DFT results

When a regular Si-O bond adjacent to the HfO2/Si(001) interface (0.4 Å into the Si from interface 1, the upper (001) face of Si against HfO2, total charge 0, reaction: Si-O + H2O → Si-OH + H-O) is calculated with r²SCAN (remark: one path at one site in one model; the bonds that change differ from those named; not checked against measurements), the E_IS relative to neutral site + H2O(g) is 0.00 eV, the transition-state energy relative to the isolated neutral site and gas-phase H2O is 1.49 eV and the final-state energy relative to the isolated neutral site and gas-phase H2O is 0.71 eV.